## monolayer SnSe/Au(111) interface
r2SCAN+rVV10 results
work per unit area to rigidly separate the interface: 0.880 J/m^2
height of the monolayer above the substrate surface: 2.74 angstrom
contact work function: 5.32 eV
vacuum level change (sheet-covered minus bare surface): -0.834 eV

## monolayer MoTe2 on W(100)
r2SCAN+rVV10 results
remark: the sheet didn't stay whole
work per unit area to rigidly separate the interface: 2.21 J/m^2
height of the monolayer above the substrate surface: 2.40 angstrom
contact work function: 4.21 eV
vacuum level change (sheet-covered minus bare surface): 0.0886 eV